DFT results

At the HSE06-D3(BJ) on r²SCAN+rVV10 geometries level, the HfSSe-on-ZrS2 bilayer, AbC BcA stacked, with the HfSSe layer ordered Se-Hf-S upward (sites labeled bottom to top, uppercase for anions and lowercase for cations, strained to the same lattice parameter) (remark: not checked against measurements; sensitive to the layer spacing, which this method didn't relax) shows a total energy referenced to the AbC AbC stacking order of 35.70 meV per unit cell. At the optB86b-vdW level, the ZrSSe-on-SnS2 bilayer, AbC BcA stacked, with the ZrSSe layer ordered Se-Zr-S upward (sites labeled bottom to top, uppercase for anions and lowercase for cations, strained to the same lattice parameter) (remark: not checked against measurements; sensitive to the choice of valence shells) shows a total energy referenced to the AbC AbC stacking order of 19.69 meV per unit cell and a d_int (distance between the layers' facing atomic planes) of 3.057 angstrom. According to HSE06-D3(BJ) on r²SCAN+rVV10 geometries, parallel-stacked MgBr2 on top of ZrSe2 with AbC CaB stacking (sites labeled bottom to top, uppercase for anions and lowercase for cations, strained to the same lattice parameter) (remark: not checked against measurements; sensitive to the layer spacing, which this method didn't relax) has a total energy referenced to the AbC AbC stacking order of 95.86 meV per unit cell. According to HSE06-D3(BJ) on r²SCAN+rVV10 geometries, parallel-stacked MgCl2 on top of PtS2 with AbC CaB stacking (sites labeled bottom to top, uppercase for anions and lowercase for cations, strained to the same lattice parameter) (remark: not checked against measurements; sensitive to the layer spacing, which this method didn't relax) has a total energy referenced to the AbC AbC stacking order of 83.28 meV per unit cell.